DFT-HSE06 gives the rubidium sodium tantalum oxide RbNaTa2O6 (space group Fm-3m) a formation energy of -2.70 eV/atom.
DFT-r2SCAN gives intermetallic VPd2Cu (space group P4/mmm) a formation energy of -0.19 eV/atom.
mBEEF gives the zirconium arsenide Zr3As4 (space group I-43d) a formation energy of -1.01 eV/atom.
r2SCAN+D3(BJ) gives ordered GaTe0.5S0.5 (space group P63mc) a formation energy of -0.55 eV/atom.
PET-OMat-S (machine-learned potential) gives Sr4N2Se (space group Cmcm) a formation energy of -0.98 eV/atom.
DFT-HSE06 predicts that LaRuGe2 (space group R-3m) has a formation energy of -0.71 eV/atom.
optB88-vdW predicts that Pb5C2Ge2Sn (space group R3m) has a formation energy of 0.79 eV/atom.
DFT-PBEsol gives Ag3NbSe2Te2 (space group Cmm2) a formation energy of -0.29 eV/atom.
DFT-HSE06 predicts that V2CO (space group I41/amd) has a formation energy of -1.13 eV/atom.
DFT-r2SCAN gives the calcium beryllium copper arsenide Ca3Be2Cu2As4 (space group P-3m1) a formation energy of -0.84 eV/atom.
TPSS predicts that the copper titanium phosphide Cu2TiP2 (space group P-3m1) (remark: doubtful: it includes the strain energy of another functional's geometry) has a formation energy of -0.49 eV/atom.
DFT-HSE06 gives In4Ga3N3As4 (space group R3m) a formation energy of -0.01 eV/atom.
TPSS predicts that ordered Mg0.75Hg0.25S (space group Cmmm) has a formation energy of -1.12 eV/atom.
PET-OMAD-S (machine-learned potential) predicts that the magnesium tantalum nitride Mg2TaN3 (space group C2/c) has a formation energy of -1.21 eV/atom.
r2SCAN+rVV10 predicts that intermetallic ScIrCo4 (space group F-43m) has a formation energy of -0.26 eV/atom.
DFT-PBEsol gives the strontium calcium silicide SrCaSi (space group P42/mmc) a formation energy of -0.38 eV/atom.